{"compound": "NiTa on amorphous ZrO2", "method": "r2SCAN meta-GGA", "remark": "a learned potential made the glass", "work function of the metal surface exposed by separating the interface [eV]": 4.165, "work of separation with slabs frozen at the interface geometry [J/m2]": 3.294}